{"compound": "Mg3BN3", "space_group": "P4/mmm", "system": "(110) surface, 10.9 Å film", "method": "HSE06 hybrid DFT", "γ_surf [J/m^2]": 0.76}
{"compound": "IrRhIn2", "space_group": "P4/mmm", "method": "HSE06 hybrid DFT", "near-Fermi-level density of states (DOS, window half-width ≈ 0.4 eV) [states/eV per atom]": 0.325}
{"compound": "Co2Pt4CuAl", "space_group": "Cm", "method": "PET-OMat-S (machine-learned potential)", "V/N [Å³ per atom]": 13.9}
{"compound": "Sn₇Ge₂Si₅", "space_group": "R3m, no. 160", "method": "HSE06 hybrid DFT", "near-Fermi-level density of states (DOS, window half-width ≈ 0.4 eV) [states/eV per atom]": 0.041}
{"compound": "ScOBr", "system": "neutral O-site vacancy in a sheet, cell size N_atoms = 24", "method": "HSE12", "ionization energy [eV]": 5.84}
{"compound": "ordered Sc₀.₂In₀.₈N", "space_group": "Cm, no. 8", "system": "(010) surface plane, slab thickness = 7.0 Å", "method": "r2SCAN meta-GGA", "γ_surf [J/m^2]": 1.55}
{"compound": "Hf₆VZn₅", "space_group": "Cmmm, no. 65", "system": "(010) surface plane, slab thickness = 13.9 Å", "method": "PBEsol+DMFT", "largest long-lived d-shell local moment in the paramagnetic state [μ_B]": 0.474, "max. instantaneous d moment [μ_B]": 1.886, "mass enhancement factor": 1.084}
{"compound": "InGa₄Bi", "space_group": "P6/mmm, no. 191", "method": "GGA-PBEsol", "lowest zone-centre optic mode frequency (negative when imaginary) [cm^-1]": -49.77}
{"compound": "NaCuHf₂Se₅", "space_group": "P2₁/m, no. 11", "system": "Zn dopant on a Cu site, 1 in every 4 substituted", "method": "optB88-vdW", "remark": "doubtful: it includes the strain energy of another functional's geometry", "substitutional energy [eV]": 0.23}
{"compound": "V₁₁Cr", "space_group": "Cmmm, no. 65", "system": "(010) surface plane, slab thickness = 12.5 Å", "method": "GGA-PBEsol", "near-Fermi-level density of states (DOS, window half-width ≈ 0.2 eV) [states/eV per atom]": 1.567}
{"compound": "Ti₂NbZn", "space_group": "I4/mmm, no. 139", "method": "LDA (VWN)", "near-Fermi-level density of states (DOS, window half-width ≈ 0.2 eV) [states/eV per atom]": 1.108, "mean magnitude of the group velocity on the Fermi surface [10⁵ m/s]": 2.693}
{"compound": "SrNi4P2", "space_group": "P42/mnm", "system": "(001) surface, 3.5 Å film", "method": "vdW-DF-cx", "remark": "doubtful: it includes the strain energy of another functional's geometry", "γ_surf [J/m^2]": 1.72}